Relaxed structures from a DFT study of CuI (F-43m); in shear on (111) along [11-2]

They can include metastable forms, forms that only their symmetry keeps from distorting, and reference structures, such as a clean host or a free molecule. Many lattices were held, and may come from another functional.

The crystal (CuI), relaxed in r2SCAN with the lattice free:
{"group": "F-43m", "cell": {"a": 6.013}, "sites": [["Cu", "4a", 0, 0, 0], ["I", "4c", 0.25, 0.25, 0.25]]}

The crystal (CuI), relaxed in r2SCAN with its shear strain held at 1.4% and its other strains free:
{"group": "Cm", "cell": {"a": 7.332, "b": 4.265, "c": 4.277, "beta": 125.58}, "sites": [["Cu", "2a", 0.4998, 0.5, 0.9997], ["I", "2a", 0.2502, 0.5, 0.2503]]}

The crystal (CuI), relaxed in r2SCAN with its shear strain held at 3.5% and its other strains free:
{"group": "Cm", "cell": {"a": 7.283, "b": 4.279, "c": 4.314, "beta": 126.03}, "sites": [["Cu", "2a", 0.4991, 0.5, 0.9982], ["I", "2a", 0.2509, 0.5, 0.2518]]}

The crystal (CuI), relaxed in r2SCAN with its shear strain held at 7% and its other strains free:
{"group": "Cm", "cell": {"a": 7.207, "b": 4.309, "c": 4.376, "beta": 126.93}, "sites": [["Cu", "2a", 0.4983, 0.5, 0.997], ["I", "2a", 0.2517, 0.5, 0.253]]}

The crystal (CuI), relaxed in r2SCAN with its shear strain held at 10.5% and its other strains free:
{"group": "Cm", "cell": {"a": 7.136, "b": 4.34, "c": 4.437, "beta": 127.87}, "sites": [["Cu", "2a", 0.4975, 0.5, 0.996], ["I", "2a", 0.2525, 0.5, 0.254]]}

The crystal (CuI), relaxed in r2SCAN with its shear strain held at 14% and its other strains free:
{"group": "Cm", "cell": {"a": 7.07, "b": 4.373, "c": 4.498, "beta": 128.87}, "sites": [["Cu", "2a", 0.4969, 0.5, 0.9952], ["I", "2a", 0.2531, 0.5, 0.2548]]}

The crystal (CuI), relaxed in r2SCAN with its shear strain held at 17.5% and its other strains free:
{"group": "Cm", "cell": {"a": 7.013, "b": 4.406, "c": 4.559, "beta": 129.95}, "sites": [["Cu", "2a", 0.4963, 0.5, 0.9947], ["I", "2a", 0.2537, 0.5, 0.2553]]}

The crystal (CuI), relaxed in r2SCAN with its shear strain held at 21% and its other strains free:
{"group": "Cm", "cell": {"a": 6.96, "b": 4.439, "c": 4.62, "beta": 131.06}, "sites": [["Cu", "2a", 0.4958, 0.5, 0.9943], ["I", "2a", 0.2542, 0.5, 0.2557]]}

The crystal (CuI), relaxed in r2SCAN with its shear strain held at 24.5% and its other strains free:
{"group": "Cm", "cell": {"a": 6.913, "b": 4.472, "c": 4.681, "beta": 132.21}, "sites": [["Cu", "2a", 0.4953, 0.5, 0.9942], ["I", "2a", 0.2547, 0.5, 0.2558]]}

The crystal (CuI), relaxed in r2SCAN with its shear strain held at 28% and its other strains free:
{"group": "Cm", "cell": {"a": 6.873, "b": 4.503, "c": 4.743, "beta": 133.38}, "sites": [["Cu", "2a", 0.4947, 0.5, 0.9941], ["I", "2a", 0.2553, 0.5, 0.2559]]}

The crystal (CuI), relaxed in r2SCAN with its shear strain held at 31.5% and its other strains free:
{"group": "Cm", "cell": {"a": 6.841, "b": 4.532, "c": 4.806, "beta": 134.57}, "sites": [["Cu", "2a", 0.4942, 0.5, 0.994], ["I", "2a", 0.2558, 0.5, 0.256]]}

The crystal (CuI), relaxed in r2SCAN with its shear strain held at 35% and its other strains free:
{"group": "Cm", "cell": {"a": 6.799, "b": 4.556, "c": 4.755, "beta": 134.24}, "sites": [["Cu", "2a", 0.0004, 0, 0.007], ["I", "2a", 0.4996, 0, 0.743]]}

The crystal (CuI), relaxed in r2SCAN with its shear strain held at 38.5% and its other strains free:
{"group": "Cm", "cell": {"a": 6.758, "b": 4.576, "c": 4.643, "beta": 133.04}, "sites": [["Cu", "2a", 0.001, 0, 0.0084], ["I", "2a", 0.499, 0, 0.7416]]}

The crystal (CuI), relaxed in r2SCAN with its shear strain held at 42% and its other strains free:
{"group": "Cm", "cell": {"a": 6.723, "b": 4.588, "c": 4.536, "beta": 131.81}, "sites": [["Cu", "2a", 0.0019, 0, 0.0106], ["I", "2a", 0.4981, 0, 0.7394]]}

The crystal (CuI), relaxed in r2SCAN with its shear strain held at 45.5% and its other strains free:
{"group": "Cm", "cell": {"a": 6.697, "b": 4.593, "c": 4.437, "beta": 130.55}, "sites": [["Cu", "2a", 0.0034, 0, 0.0134], ["I", "2a", 0.4966, 0, 0.7366]]}

The crystal (CuI), relaxed in r2SCAN with its shear strain held at 48.12% and its other strains free:
{"group": "Cm", "cell": {"a": 6.688, "b": 4.581, "c": 4.384, "beta": 129.5}, "sites": [["Cu", "2a", 0.0091, 0, 0.0198], ["I", "2a", 0.4909, 0, 0.7302]]}

The crystal (CuI), relaxed in r2SCAN with its shear strain held at 47.25% and its other strains free:
{"group": "Cm", "cell": {"a": 6.686, "b": 4.589, "c": 4.396, "beta": 129.85}, "sites": [["Cu", "2a", 0.0064, 0, 0.017], ["I", "2a", 0.4936, 0, 0.733]]}

The crystal (CuI), relaxed in r2SCAN with its shear strain held at 46.37% and its other strains free:
{"group": "Cm", "cell": {"a": 6.69, "b": 4.594, "c": 4.414, "beta": 130.22}, "sites": [["Cu", "2a", 0.0042, 0, 0.0145], ["I", "2a", 0.4958, 0, 0.7355]]}

The crystal (CuI), relaxed in PBEsol with the lattice free:
{"group": "F-43m", "cell": {"a": 5.939}, "sites": [["Cu", "4a", 0, 0, 0], ["I", "4c", 0.25, 0.25, 0.25]]}

The crystal (CuI), relaxed in PBEsol with its shear strain held at 1.4% and its other strains free:
{"group": "Cm", "cell": {"a": 7.24, "b": 4.211, "c": 4.223, "beta": 125.57}, "sites": [["Cu", "2a", 0.4997, 0.5, 0.9994], ["I", "2a", 0.2503, 0.5, 0.2506]]}

The crystal (CuI), relaxed in PBEsol with its shear strain held at 3.5% and its other strains free:
{"group": "Cm", "cell": {"a": 7.191, "b": 4.225, "c": 4.26, "beta": 126.03}, "sites": [["Cu", "2a", 0.499, 0.5, 0.9981], ["I", "2a", 0.251, 0.5, 0.2519]]}

The crystal (CuI), relaxed in PBEsol with its shear strain held at 7% and its other strains free:
{"group": "Cm", "cell": {"a": 7.114, "b": 4.255, "c": 4.32, "beta": 126.9}, "sites": [["Cu", "2a", 0.4983, 0.5, 0.9969], ["I", "2a", 0.2517, 0.5, 0.2531]]}

The crystal (CuI), relaxed in PBEsol with its shear strain held at 10.5% and its other strains free:
{"group": "Cm", "cell": {"a": 7.043, "b": 4.285, "c": 4.38, "beta": 127.84}, "sites": [["Cu", "2a", 0.4975, 0.5, 0.9958], ["I", "2a", 0.2525, 0.5, 0.2542]]}

The crystal (CuI), relaxed in PBEsol with its shear strain held at 14% and its other strains free:
{"group": "Cm", "cell": {"a": 6.977, "b": 4.317, "c": 4.439, "beta": 128.85}, "sites": [["Cu", "2a", 0.4968, 0.5, 0.9949], ["I", "2a", 0.2532, 0.5, 0.2551]]}

The crystal (CuI), relaxed in PBEsol with its shear strain held at 17.5% and its other strains free:
{"group": "Cm", "cell": {"a": 6.918, "b": 4.351, "c": 4.499, "beta": 129.92}, "sites": [["Cu", "2a", 0.4961, 0.5, 0.9944], ["I", "2a", 0.2539, 0.5, 0.2556]]}

The crystal (CuI), relaxed in PBEsol with its shear strain held at 21% and its other strains free:
{"group": "Cm", "cell": {"a": 6.863, "b": 4.384, "c": 4.557, "beta": 131.04}, "sites": [["Cu", "2a", 0.4956, 0.5, 0.9941], ["I", "2a", 0.2544, 0.5, 0.2559]]}

The crystal (CuI), relaxed in PBEsol with its shear strain held at 24.5% and its other strains free:
{"group": "Cm", "cell": {"a": 6.814, "b": 4.416, "c": 4.616, "beta": 132.2}, "sites": [["Cu", "2a", 0.495, 0.5, 0.9938], ["I", "2a", 0.255, 0.5, 0.2562]]}

The crystal (CuI), relaxed in PBEsol with its shear strain held at 28% and its other strains free:
{"group": "Cm", "cell": {"a": 6.771, "b": 4.448, "c": 4.674, "beta": 133.4}, "sites": [["Cu", "2a", 0.4944, 0.5, 0.9937], ["I", "2a", 0.2556, 0.5, 0.2563]]}

The crystal (CuI), relaxed in PBEsol with its shear strain held at 31.5% and its other strains free:
{"group": "Cm", "cell": {"a": 6.733, "b": 4.477, "c": 4.733, "beta": 134.59}, "sites": [["Cu", "2a", 0.4936, 0.5, 0.9934], ["I", "2a", 0.2564, 0.5, 0.2566]]}

The crystal (CuI), relaxed in PBEsol with its shear strain held at 35% and its other strains free:
{"group": "Cm", "cell": {"a": 6.686, "b": 4.503, "c": 4.673, "beta": 134.19}, "sites": [["Cu", "2a", 0.0004, 0, 0.0078], ["I", "2a", 0.4996, 0, 0.7422]]}

The crystal (CuI), relaxed in PBEsol with its shear strain held at 38.5% and its other strains free:
{"group": "Cm", "cell": {"a": 6.635, "b": 4.524, "c": 4.555, "beta": 132.94}, "sites": [["Cu", "2a", 0.0011, 0, 0.0098], ["I", "2a", 0.4989, 0, 0.7402]]}

The crystal (CuI), relaxed in PBEsol with its shear strain held at 42% and its other strains free:
{"group": "Cm", "cell": {"a": 6.588, "b": 4.542, "c": 4.44, "beta": 131.67}, "sites": [["Cu", "2a", 0.0019, 0, 0.0121], ["I", "2a", 0.4981, 0, 0.7379]]}

The crystal (CuI), relaxed in PBEsol with its shear strain held at 45.5% and its other strains free:
{"group": "Cm", "cell": {"a": 6.555, "b": 4.548, "c": 4.336, "beta": 130.39}, "sites": [["Cu", "2a", 0.003, 0, 0.0153], ["I", "2a", 0.497, 0, 0.7347]]}

The crystal (CuI), relaxed in PBEsol with its shear strain held at 49% and its other strains free:
{"group": "Cm", "cell": {"a": 6.529, "b": 4.546, "c": 4.24, "beta": 129.07}, "sites": [["Cu", "2a", 0.0043, 0, 0.0193], ["I", "2a", 0.4957, 0, 0.7307]]}

The crystal (CuI), relaxed in PBEsol with its shear strain held at 54.25% and its other strains free:
{"group": "Cm", "cell": {"a": 6.518, "b": 4.505, "c": 4.141, "beta": 126.87}, "sites": [["Cu", "2a", 0.014, 0, 0.0324], ["I", "2a", 0.486, 0, 0.7176]]}

The crystal (CuI), relaxed in PBEsol with its shear strain held at 53.37% and its other strains free:
{"group": "Cm", "cell": {"a": 6.511, "b": 4.521, "c": 4.143, "beta": 127.3}, "sites": [["Cu", "2a", 0.0097, 0, 0.0284], ["I", "2a", 0.4903, 0, 0.7216]]}

The crystal (CuI), relaxed in PBEsol with its shear strain held at 52.5% and its other strains free:
{"group": "Cm", "cell": {"a": 6.511, "b": 4.531, "c": 4.156, "beta": 127.68}, "sites": [["Cu", "2a", 0.0078, 0, 0.0259], ["I", "2a", 0.4922, 0, 0.7241]]}

The crystal (CuI), relaxed in RPBE with the lattice free:
{"group": "F-43m", "cell": {"a": 6.19}, "sites": [["Cu", "4a", 0, 0, 0], ["I", "4d", 0.25, 0.25, 0.75]]}

The crystal (CuI), relaxed in RPBE with its shear strain held at 1.4% and its other strains free:
{"group": "Cm", "cell": {"a": 7.546, "b": 4.387, "c": 4.402, "beta": 125.56}, "sites": [["Cu", "2a", 0.4997, 0.5, 0.9993], ["I", "2a", 0.2503, 0.5, 0.2507]]}

The crystal (CuI), relaxed in RPBE with its shear strain held at 3.5% and its other strains free:
{"group": "Cm", "cell": {"a": 7.496, "b": 4.403, "c": 4.441, "beta": 126.02}, "sites": [["Cu", "2a", 0.4992, 0.5, 0.9984], ["I", "2a", 0.2508, 0.5, 0.2516]]}

The crystal (CuI), relaxed in RPBE with its shear strain held at 7% and its other strains free:
{"group": "Cm", "cell": {"a": 7.419, "b": 4.431, "c": 4.505, "beta": 126.88}, "sites": [["Cu", "2a", 0.4986, 0.5, 0.9972], ["I", "2a", 0.2514, 0.5, 0.2528]]}

The crystal (CuI), relaxed in RPBE with its shear strain held at 10.5% and its other strains free:
{"group": "Cm", "cell": {"a": 7.349, "b": 4.461, "c": 4.569, "beta": 127.84}, "sites": [["Cu", "2a", 0.4982, 0.5, 0.9967], ["I", "2a", 0.2518, 0.5, 0.2533]]}

The crystal (CuI), relaxed in RPBE with its shear strain held at 14% and its other strains free:
{"group": "Cm", "cell": {"a": 7.284, "b": 4.491, "c": 4.634, "beta": 128.82}, "sites": [["Cu", "2a", 0.4978, 0.5, 0.996], ["I", "2a", 0.2522, 0.5, 0.254]]}

The crystal (CuI), relaxed in RPBE with its shear strain held at 17.5% and its other strains free:
{"group": "Cm", "cell": {"a": 7.233, "b": 4.518, "c": 4.701, "beta": 129.92}, "sites": [["Cu", "2a", 0.4973, 0.5, 0.9957], ["I", "2a", 0.2527, 0.5, 0.2543]]}

The crystal (CuI), relaxed in RPBE with its shear strain held at 21% and its other strains free:
{"group": "Cm", "cell": {"a": 7.185, "b": 4.547, "c": 4.768, "beta": 131.02}, "sites": [["Cu", "2a", 0.4971, 0.5, 0.9957], ["I", "2a", 0.2529, 0.5, 0.2543]]}

The crystal (CuI), relaxed in RPBE with its shear strain held at 24.5% and its other strains free:
{"group": "Cm", "cell": {"a": 7.145, "b": 4.573, "c": 4.837, "beta": 132.14}, "sites": [["Cu", "2a", 0.4969, 0.5, 0.9958], ["I", "2a", 0.2531, 0.5, 0.2542]]}

The crystal (CuI), relaxed in RPBE with its shear strain held at 28% and its other strains free:
{"group": "Cm", "cell": {"a": 7.115, "b": 4.596, "c": 4.907, "beta": 133.29}, "sites": [["Cu", "2a", 0.4968, 0.5, 0.9959], ["I", "2a", 0.2532, 0.5, 0.2541]]}

The crystal (CuI), relaxed in RPBE with its shear strain held at 31.5% and its other strains free:
{"group": "Cm", "cell": {"a": 7.097, "b": 4.615, "c": 4.98, "beta": 134.49}, "sites": [["Cu", "2a", 0.4967, 0.5, 0.9963], ["I", "2a", 0.2533, 0.5, 0.2537]]}

The crystal (CuI), relaxed in RPBE with its shear strain held at 35% and its other strains free:
{"group": "Cm", "cell": {"a": 7.073, "b": 4.629, "c": 4.955, "beta": 134.35}, "sites": [["Cu", "2a", 0.0001, 0, 0.0037], ["I", "2a", 0.4999, 0, 0.7463]]}

The crystal (CuI), relaxed in RPBE with its shear strain held at 38.5% and its other strains free:
{"group": "Cm", "cell": {"a": 7.047, "b": 4.638, "c": 4.855, "beta": 133.17}, "sites": [["Cu", "2a", 0.0011, 0, 0.0048], ["I", "2a", 0.4989, 0, 0.7452]]}

The crystal (CuI), relaxed in RPBE with its shear strain held at 37.62% and its other strains free:
{"group": "Cm", "cell": {"a": 7.057, "b": 4.63, "c": 4.891, "beta": 133.4}, "sites": [["Cu", "2a", 0.0068, 0, 0.0099], ["I", "2a", 0.4932, 0, 0.7401]]}

The crystal (CuI), relaxed in RPBE with its shear strain held at 36.75% and its other strains free:
{"group": "Cm", "cell": {"a": 7.056, "b": 4.633, "c": 4.906, "beta": 133.73}, "sites": [["Cu", "2a", 0.0038, 0, 0.0073], ["I", "2a", 0.4962, 0, 0.7427]]}
